formula	space group	functional	remark	highest zone-center phonon frequency [cm⁻¹]
Zn3BeN2O	P4/mmm	HISS	without LO-TO splitting	1345
AgPS2	P4mm	MACE-MPA-0 (machine-learned potential)	without LO-TO splitting	463
TiVS2Se2	P-3m1	rVV10	without LO-TO splitting	373
Ni7Al2	P-3m1	PET-OMat-S (machine-learned potential)	without LO-TO splitting	331